Calculated properties

Q: What does PET-MAD-S 1.6 (machine-learned potential) give for V₂Pt₃Ir₃ (P6̄m2, hexagonal)?
A: The arithmetic mean of the Voigt and Reuss shear moduli is 154.5 GPa, the Young's modulus (Voigt–Reuss–Hill average) is 391.8 GPa, the elastic constant C11 is 495.5 GPa, the elastic constant C12 is 147.8 GPa, the elastic constant C13 is 174.5 GPa and the elastic constant C33 is 555.7 GPa.

Task: estimate the PBEsol result for V₄Ru₆ZnIn (I4/mmm, tetragonal).
Answer: transverse sound velocity vt of the polycrystalline aggregate 3.239 km s⁻¹ and Debye temperature (elastic) 450.7 K

Task: estimate the PBEsol+DMFT result for TaNbN₂ (Pmm2, orthorhombic).
Answer: theoretical band-gap energy 0.0 eV

Q: What does WC give for La₂O₃ (R3̄, rhombohedral) (remark: doubtful: it includes the strain energy of another functional's geometry)?
A: The energy difference ΔE with respect to the P3̄m1 phase is 100.1 meV atom⁻¹.

Q: What does HSE06 give for TiPd2 (I4/mmm) (-3% uniaxial strain along [001], other dimensions held)?
A: The lowest optical phonon frequency at Γ (imaginary shown as negative) is 152.5 cm^-1.

Q: What does HSE06 give for AlSbO₄ (Cmmm, orthorhombic) (cell parameters taken from AlAsO₄)?
A: The theoretical lowest direct bandgap is 5.489 eV.

Task: estimate the WC result for NbRhPb (F-43m) (on the lattice of NbRhSn).
Answer: theoretical band-gap energy 0.8 eV

Task: estimate the PBEsol result for Lu2HfN3 (P-3m1).
Answer: bulk modulus B 219 GPa